First-principles data

Calculations on hexagonal Na3Sr3AsSb2 (#189) (at a pressure of 3 GPa) with PET-OMat-S (machine-learned potential) (remark: without LO-TO splitting) yield a highest Γ-point phonon frequency of 218 cm^-1.

Calculations on tetragonal LaYSn2 (#123) with rMS-RPBEl (remark: doubtful) yield an average band velocity magnitude at EF of 3.028 10⁵ m/s.

With WC, we obtain for monoclinic Ba4RhAsCl2 (#10) a me* of 0.42 m0.

In the lab, unstrained BaTa2O6 (tetragonal, P4/mbm) shows a band gap of 3.8 eV. Calculations on tetragonal BaTa2O6 (barium metatantalate) (#123) (in the SrTa2O6 lattice) with HSE06 yield a calculated minimum vertical band gap of 4.093 eV.

With PBEsol, we obtain for AlSc2In (P4/mmm) (remark: doubtful: differences from other cells or methods may come from unequal k-meshes, smearings or other settings) a c44 of 72.23 GPa.

With PBEsol, we obtain for Cd2GeSiAs4 (I-4) a B0 of 63 GPa.

With HSE06, we obtain for monoclinic Ta2NbMo5 (#12) a B0 of 254 GPa.

With LDA, we obtain for Hg4S2SeTe (C2/m) (on the lattice of Pb4S2SeTe) (remark: doubtful: a control may not isolate what it is meant to, or may not be quite as described) a DOS near EF (about ±0.2 eV) of 0.434 states/eV per atom.

Calculations on LiIrSSe (R3m) with PBEsol (remark: doubtful) yield an average electronic part of the relative permittivity of 11.64 and a static refractive index n(0) averaged over directions of 3.411.

With MACE-MPA-0+D3(BJ) (machine-learned potential), we obtain for monoclinic K2LuInO4 (#10) a V/N of 14.9 Å³ per atom.

Calculations on tetragonal Fe3Cu4Ga (#123) with optB88-vdW (remark: doubtful: it includes the strain energy of another functional's geometry) yield an E_f of 0.09 eV per atom.

Calculations on KLi2VO4 (I-42m) with AM05 (remark: without LO-TO splitting) yield a highest Γ-point phonon frequency of 817 cm^-1.